- amorphous SiO2 surface carrying 4.1 × 10¹⁴ OH/cm², band of the torsion of OH bonded to Si (mixed with the motion of the slab's own bonds; skeletal bend at Si bonded to four O; one mode per cell) at the reacting site before the step O-H* + (O)2Hf(C5H5)(NMe2)* → (O)3Hf(C5H5)* + HNMe2 (earlier: HfCp(NMe2)3 binds at O-H and loses NMe2 as HNMe2, then the grafted group loses NMe2 as HNMe2 to another O-H), 1.5 nm² cell: r2SCAN+rVV10 (remark: one small patch, and a learned potential made the glass; less sure, as it couples to atoms that were held) contrib. of named motion to band 46 %
- fluorinated α-Al2O3(1-102), with 8.2 terminal F and 8.2 bridging F per nm², band of the skeletal bend at Al bonded to three F and three O (mixed with the motion of the slab's own bonds; Al-F stretch of F bonded to three Al; 2 modes per cell), 1.2 nm² cell: r2SCAN+rVV10 (remark: less sure, as it couples to atoms that were held) contrib. of named motion to band 20 %
- AlN(10-10) (bare), band of the rock of CH3 bonded to N (mixed with the antisymmetric N-C stretch of CH3 bonded to N; the lower in wavenumber of 2 such; 12 modes per cell) at the reacting site after the step Hf(NMe2)4 → Hf(NMe2)3* + NMe2*, 0.9 nm² cell: r2SCAN+rVV10 (remark: the product may have lower forms) contrib. of named motion to band 77 %
- clean Ru(0001) surface, band of the skeletal bend at C bonded to O and Ru (mixed with the skeletal bend at Ru bonded to C and 9 Ru; 4 modes per cell) at the reacting site after the step W(CO)5* → W(CO)4* + CO* (earlier: W(CO)6 dissociates at its bond to CO), 1.0 nm² cell: r2SCAN+rVV10 (remark: the product may have lower forms) contrib. of named motion to band 63 %
- hydroxylated monoclinic HfO2(-111) slab carrying 2.3 bridging and 2.3 terminal OH groups per square nanometer, band of the Hf-O stretch of OH bonded to two Hf (mixed with the antisymmetric Hf-O stretch of O bonded to four Hf; antisymmetric Hf-O stretch of O bonded to C and two Hf; one mode per cell) at the reacting site after the step O-H* + Hf(OMe)4 → O-Hf(OMe)3* + MeOH, 1.3 nm² cell: r2SCAN+rVV10 (remark: the product may have lower forms; less sure, as it couples to atoms that were held) contrib. of named motion to band 43 %
- β-Si3N4(0001) with 6.0 NH2 and 6.0 NH per nm², band of the rock of CH3 bonded to C (mixed with the rock of CH2 bonded to C and Ru; the lower in wavenumber of 2 such; 2 modes per cell) at the reacting site after the step Ru(dmbd)(CO)3 → Ru(dmbd)(CO)2* + CO (dmbd = 2,3-dimethylbutadiene), 1.5 nm² cell: r2SCAN+rVV10 (remark: the product may have lower forms) contrib. of named motion to band 55 %
- adsorbate-free Si(001)-(2x1), band of the rock of SiH2 bonded to Cl and Ge (one mode per cell) at the reacting site after the step SiH3Cl(g) → SiH2Cl* + H* (at the two atoms of one dimer (bare Si and bare Ge)), 2.4 nm² cell: r2SCAN+rVV10 (remark: the product may have lower forms) contrib. of named motion to band 80 %
- amorphous InGaZnO4 surface carrying 6.9 × 10¹⁴ OH/cm², band of the In-O stretch of OH bonded to Ga and In (mixed with the skeletal bend at OH bonded to Ga and In; skeletal bend at Mo bonded to Cl and four O; one mode per cell) at the reacting site before the step O-H* + O-MoO2Cl* → (O)2MoO2* + HCl (earlier: MoO2Cl2 binds at O-H and loses Cl as HCl), 1.2 nm² cell: r2SCAN+rVV10 (remark: one small patch, and a learned potential made the glass; less sure, as it couples to atoms that were held) contrib. of named motion to band 48 %